Task: estimate the CHGNet 0.3.0 (machine-learned potential) result for cubic Nb$_3$Sb in Pm$\bar{3}$n ((001)-plane biaxial strain: -2.4%).
Answer: softest optical mode frequency at q = 0 (negative if unstable) 75.62 cm^-1

Task: estimate the DFT-LDA result for rutile-type silicon dioxide.
Answer: softest optical mode frequency at q = 0 (negative if unstable) 216.4 cm^-1, orientationally averaged electronic relative permittivity ε$_r$,∞ 3.421, n$_{avg}$ (long-wavelength limit, mean over directions) 1.850 and Δn (n$_e$ − n$_o$) 0.049
Experimentally, it has a refractive index of 1.81 (stishovite, at 589 nm, mean index) and a size of the birefringence of 0.027 (stishovite, at 589 nm, uniaxial positive). Experimentally, SiO2 (amorphous) has an electronic permittivity of 2.13 (293 K, square of refractive index).

Q: What does PET-OMat-S (machine-learned potential) give for ScAgZr2O6 in I-42m?
A: The softest optical mode frequency at q = 0 (negative if unstable) is -227.2 cm^-1.

Q: What does MACE-MPA-0 (machine-learned potential) give for BaHf3O6 in P4/mmm?
A: The softest optical mode frequency at q = 0 (negative if unstable) is -229.9 cm^-1.

Task: estimate the DFT (PBEsol) result for chalcopyrite copper gallium selenide in I$\bar{4}$2d.
Answer: softest optical mode frequency at q = 0 (negative if unstable) 63.23 cm^-1

Task: estimate the DFT (PBE) result for AlN (aluminium nitride) ((11$\bar{2}$0)-plane biaxial strain: -4.5%).
Answer: softest optical mode frequency at q = 0 (negative if unstable) 237.2 cm^-1, orientationally averaged electronic relative permittivity ε$_r$,∞ 4.487 and n$_{avg}$ (long-wavelength limit, mean over directions) 2.118
When unstrained AlN (P63mc) is measured, the electronic permittivity is 4.6 and the refractive index is 2.15 (infrared).

Task: estimate the MACE-MPA-0 (machine-learned potential) result for orthorhombic HfTaSi in Pnma.
Answer: softest optical mode frequency at q = 0 (negative if unstable) 81.71 cm^-1

Task: estimate the DFT (PBEsol) result for monoclinic ordered Cd$_{0.25}$Mg$_{0.75}$F$_2$ in C2/m.
Answer: softest optical mode frequency at q = 0 (negative if unstable) 72.65 cm^-1, orientationally averaged electronic relative permittivity ε$_r$,∞ 2.163 and n$_{avg}$ (long-wavelength limit, mean over directions) 1.471